Simulation summary

rev-vdW-DF2//r²SCAN+rVV10 gives the reaction Co(C2H5)2* → Co(C2H5)2(g) at the added Co atom (originally bonded to 4 Cl) on CoCl2(10-14) with one added CoCl2 unit (1.49 nm² cell) (remark: not checked against measurements; another spin state is close in energy; its electronic state is in doubt) a desorption energy of the volatile etch product of 2.13 eV.